Within DFT-PBEsol, Au₂CuAgS₈ in P2 is found to have an energy of mixing from AuAgS4 and AuCuS4 in the P2/c structure of 11.44 meV/atom.